First-principles data

Q: What does OFR2 give for an In-for-Sn substitution (next to 2 S and 4 Se) in ordered Pb₂SnS₁.₅Se₁.₅ (space group P1) (1 in 4) (remark: doubtful: it includes the strain energy of another functional's geometry)?
A: The substitutional energy is 0.06 eV.

Q: What does HSE06 give for La₂ScTe₂S₂ (space group I4/mmm)?
A: The density of electronic states g(E) within roughly 0.4 eV on either side of the Fermi level is 0.462 states/eV per atom.

Task: estimate the HISS+SOC result for the rock-salt SrPo(001) surface (16.9 Å film).
Answer: VBM depth below vacuum 4.16 eV

Task: estimate the SevenNet-l3i5 (machine-learned potential) result for RuCo₃Ni₂Cu₂ (space group P1̄).
Answer: v_t (polycrystal) 2.835 km/s and elastic Debye temperature θ_D 420.3 K

Q: What does r2SCAN give for the Y₂Cu₂Ga(010) surface (space group C2/c) (5.4 Å film)?
A: The theoretical VBM–CBM gap is 0.00 eV.

Q: What does LDA give for Ge₃As₂Sb (space group C2/m) (remark: doubtful: it includes the strain energy of another functional's geometry)?
A: The enthalpy of formation is 0.03 eV atom⁻¹.

Task: estimate the r2SCAN result for ordered In₀.₂Al₀.₈N (space group I4̄).
Answer: m_e* 0.28 m₀

Q: What does HISS give for Ir substituting for Rh (site 1 of 2) in Rh2CoAl4 (space group P4/mmm) (1 in 8)?
A: The density of electronic states g(E) within roughly 0.4 eV on either side of the Fermi level is 0.256 states/eV per atom.

Q: What does HSE06 give for an Ir-for-Ru substitution in B20 RuSi (25% Ir) (remark: doubtful)?
A: The M_tot per cell is 1 μ_B and the largest on-site spin moment is 0.313 μ_B.

Q: What does EAM (force field) give for FeCoNi₈ (space group P4/m)?
A: The v_t (polycrystal) is 2.952 km/s and the elastic Debye temperature θ_D is 441.9 K.

Q: What does r2SCAN give for a Si-for-C substitution in HfW₂C₂ (space group R3̄m) (1 in 14)?
A: The density of electronic states g(E) within roughly 0.4 eV on either side of the Fermi level is 0.406 states/eV per atom.

Task: estimate the PBEsol result for MnZn₄Ga₈ (space group Immm) (remark: doubtful: the cell and its end members may not have kept one structure).
Answer: formation energy referenced to the Im3̄ phases of MnGa₁₂ and MnZn₁₂ 0.763 meV per atom

Task: estimate the PBEsol result for KNa₂YCl₆ (space group R3).
Answer: enthalpy of formation -2.11 eV atom⁻¹

Task: estimate the PET-MAD-S 1.6+D3(BJ) (machine-learned potential) result for the Na₂Li₂PbSb₂(101̄1) surface (space group R3̄m) (8.4 Å film).
Answer: surface formation energy 0.65 J m⁻²

Q: What does r2SCAN give for YAgHfS₄ (space group Imma)?
A: The enthalpy of formation is -1.71 eV atom⁻¹.

Task: estimate the HSE06 result for a (110) film of MgZrAg (about 12 Å thick (on the ordered crystal's own axes), with Au for the outermost Ag).
Answer: WF 4.00 eV

Q: What does HSE06 give for the Ta₃Mo₃C₄(110) surface (space group P4mm) (8.8 Å film)?
A: The theoretical VBM–CBM gap is 0.00 eV.

Q: What does HSE12 give for Ca₄PbTe₅ (space group I4/mmm)?
A: The theoretical VBM–CBM gap is 1.87 eV.

Task: estimate the r2SCAN+rVV10 result for HfS2 (space group R-3m).
Answer: harmonic average of the effective mass of holes over crystal directions 0.764 m₀

Task: estimate the PBEsol result for ordered ZnSi₀.₂₅Ge₀.₇₅O₃ (space group P1̄).
Answer: m_e* 0.25 m₀

Q: What does HSE06 give for EuAgCuGe₂ (space group F222)?
A: The net magnetization is 1.39 Bohr magnetons per atom.

Task: estimate the PBEsol+DMFT result for C14 TiZn₂ (space group P6₃/mmc).
Answer: long-time d-shell moment in the paramagnet (maximum over sites) 0.742 μ_B, largest instantaneous d-shell magnetic moment 1.855 μ_B and mass enhancement m*/m 1.640

Task: estimate the HSE06 result for a neutral vacant Hf site (site 2 of 3) in a sheet of ordered Hf₀.₇₅Ti₀.₂₅S₁.₂₅Se₀.₇₅ (36-atom cell).
Answer: theoretical maximum bandgap in the neighbourhood of the Fermi energy 1.383 eV and theoretical gap between the highest occupied and lowest unoccupied levels 1.383 eV

Task: estimate the r2SCAN result for ordered Ga₀.₄Al₀.₆As₀.₈Sb₀.₂ (space group Imm2).
Answer: enthalpy of formation -0.48 eV atom⁻¹

Task: estimate the PBEsol result for neutral antisite Ge on the Si sublattice in SrZn₂GeSi (space group I4mm) (25-atom cell).
Answer: density of electronic states g(E) within roughly 0.4 eV on either side of the Fermi level 0.227 states/eV per atom

Q: What does optB88-vdW give for RuIr (space group P-3m1)?
A: The density of electronic states g(E) within roughly 0.2 eV on either side of the Fermi level is 0.886 states/eV per atom and the average band velocity magnitude at E_F is 5.188 10⁵ m/s.

Task: estimate the MACE-MPA-0+D3(BJ) (machine-learned potential) result for a neutral native O interstitial in ordered Hf₀.₂₅Ti₀.₇₅O₂ (space group C222) (36-atom cell, from the pure elements).
Answer: E_form 1.15 eV

Task: estimate the HSE06 result for the (110) surface of AuZn2Ga (space group P4/mmm) (4.9 Å film).
Answer: density of electronic states g(E) within roughly 0.2 eV on either side of the Fermi level 0.260 states/eV per atom

Q: What does HSE06 give for NbNiB₂ (space group Pnma)?
A: The theoretical VBM–CBM gap is 0.00 eV.

Task: estimate the HSE06 result for the KScO₂(112̄0) surface (space group P6₃/mmc) (6.4 Å film).
Answer: VBM depth below vacuum 4.41 eV

Task: estimate the r2SCAN+SOC result for neutral antisite N on the Ga sublattice in Sr₂RuGaN (space group P4/mmm) (30-atom cell).
Answer: density of electronic states g(E) within roughly 0.4 eV on either side of the Fermi level 0.500 states/eV per atom

Q: What does r2SCAN give for a neutral Ga vacancy (site 1 of 4) in Ga4Al2N5P (space group Cm) (36-atom cell) (remark: doubtful)?
A: The M_tot per cell is 1.076 μ_B.